beta-sodium gallate was studied in an optimally tuned hybrid with spin-orbit coupling, where its theoretical band gap equals 6.12 eV.